First-principles data

PBEsol predicts that a substitutional Cr dopant (Cr<sub>Ti</sub>) in α-titanium (1/36 substitution) has a density of states within about 0.4 eV of the Fermi level of 1.316 states/eV per atom, a spin polarisation near the Fermi level of 3.57 %, a net spin moment of the cell of 2.752 μB and a largest spin moment on one atom of 2.299 μB. AM05 gives a Rh dopant on an Al site (Rh<sub>Al</sub>) in Pt<sub>3</sub>Al [No. 221] (1/8 substitution) a density of states within about 0.4 eV of the Fermi level of 0.803 states/eV per atom. r2SCAN predicts that a W dopant on a Cr site (W<sub>Cr</sub>) in CrPd<sub>2</sub>Au [No. 123] (1/8 substitution) has a density of states within about 0.4 eV of the Fermi level of 0.695 states/eV per atom, a spin polarisation near the Fermi level of 69.22 %, a net spin moment of the cell of 26.77 μB and a largest spin moment on one atom of 3.749 μB. OFR2 predicts that a neutral vacant Al site (Va<sub>Al</sub>) in CaMgAl [No. 12] (periodic cell with 36 atoms) has a density of states within about 0.4 eV of the Fermi level of 0.560 states/eV per atom. PBEsol gives a neutral vacant Si site (Va<sub>Si</sub>) in Nb<sub>4</sub>ZnSi [No. 124] (periodic cell with 24 atoms) a density of states within about 0.4 eV of the Fermi level of 0.804 states/eV per atom. SOGGA predicts that Hf<sub>2</sub>Zr<sub>3</sub>N<sub>4</sub> [No. 164] has a density of states within about 0.4 eV of the Fermi level of 0.457 states/eV per atom. rVV10 gives a C dopant on a Se site (C<sub>Se</sub>) (site 1 of 4) in 4Ha-tantalum diselenide (1/32 substitution) (remark: doubtful: the cells may differ in a second way, such as a distortion that only some of them made, so their differences needn't come from the stated change) a density of states within about 0.4 eV of the Fermi level of 0.597 states/eV per atom. r2SCAN+rVV10 gives a neutral Ti vacancy (3-fold site) in Ti3SiN2 [P63/mmc] (48-atom cell) a density of states within about 0.4 eV of the Fermi level of 0.371 states/eV per atom. r2SCAN gives TiTaPt<sub>2</sub>Al<sub>4</sub> [No. 25] a density of states within about 0.4 eV of the Fermi level of 0.590 states/eV per atom. r2SCAN+SOC gives Ti substituting for Hf in HfZrNbN3 [P-6m2] (1 in 8) a density of states within about 0.4 eV of the Fermi level of 0.238 states/eV per atom. r2SCAN+SOC predicts that Al substituting for Zn (7-fold site) in La2Zn6Ge3 [P-62m] (1 in 18) has a density of states within about 0.4 eV of the Fermi level of 0.204 states/eV per atom. r2SCAN gives an As dopant on a Ta site (As<sub>Ta</sub>) (14-fold site) in Ta<sub>2</sub>Se [No. 129] (1/16 substitution) a density of states within about 0.4 eV of the Fermi level of 0.537 states/eV per atom. LDA predicts that La<sub>2</sub>Ni<sub>3</sub>AlGe<sub>4</sub> [No. 115] has a density of states within about 0.4 eV of the Fermi level of 0.423 states/eV per atom. HSE12s gives a Sr dopant on a Ca site (Sr<sub>Ca</sub>) in Ca<sub>2</sub>YCu<sub>4</sub>Ge<sub>4</sub> [No. 12] (1/6 substitution) a density of states within about 0.4 eV of the Fermi level of 0.357 states/eV per atom. r2SCAN+SOC predicts that a neutral Sc-on-Rh antisite defect (Sc<sub>Rh</sub>) (site 2 of 2) in Sc<sub>4</sub>FeRh<sub>3</sub> [No. 139] (periodic cell with 32 atoms) (remark: doubtful: the average over energy may be far from the value at the Fermi level itself, and can even change the other way) has a density of states within about 0.4 eV of the Fermi level of 0.404 states/eV per atom. r2SCAN+rVV10 predicts that Pd3Se [P1] has a density of states within about 0.4 eV of the Fermi level of 0.456 states/eV per atom. HSE06 gives Sn<sub>6</sub>CuAg<sub>5</sub> [No. 148] a density of states within about 0.4 eV of the Fermi level of 0.329 states/eV per atom. mBEEF gives Ge substituting for Si (9-fold site) in Sc2ZrNi4Si4 [Immm] (25% Ge) a density of states within about 0.4 eV of the Fermi level of 0.483 states/eV per atom. optB88-vdW gives a Si dopant on a Ga site (Si<sub>Ga</sub>) in Hf<sub>3</sub>GaN<sub>2</sub> [No. 194] (Si doping level: 25%) a density of states within about 0.4 eV of the Fermi level of 0.343 states/eV per atom. HSE06 gives a Ti dopant on a Si site (Ti<sub>Si</sub>) in fluorite-type cobalt disilicide (1/16 substitution) a density of states within about 0.4 eV of the Fermi level of 0.299 states/eV per atom. AM05 gives Sr<sub>2</sub>PdNi<sub>3</sub>Sn<sub>4</sub> [No. 115] a density of states within about 0.4 eV of the Fermi level of 0.622 states/eV per atom. rev-vdW-DF2+U predicts that neutral interstitial O (O<sub>i</sub>) in Mo<sub>3</sub>VS<sub>6</sub>Se<sub>2</sub> [No. 156] (periodic cell with 36 atoms) (remark: doubtful: the cells may differ in a second way, such as a distortion that only some of them made, so their differences needn't come from the stated change) has a density of states within about 0.4 eV of the Fermi level of 0.122 states/eV per atom, a spin polarisation near the Fermi level of 1.62 %, a net spin moment of the cell of 3.182 μB and a largest spin moment on one atom of 1.145 μB. PBEsol gives a neutral Cu interstitial (Cu<sub>i</sub>) in AgCu<sub>8</sub>Se<sub>6</sub> [No. 148] (periodic cell with 30 atoms) a density of states within about 0.4 eV of the Fermi level of 0.446 states/eV per atom. r2SCAN+D3(BJ)-ATM gives a Te dopant on a Se site (Te<sub>Se</sub>) (site 1 of 2) in Pd<sub>3</sub>AgSe<sub>6</sub> [No. 146] (1/24 substitution) (remark: doubtful) a density of states within about 0.4 eV of the Fermi level of 0.434 states/eV per atom.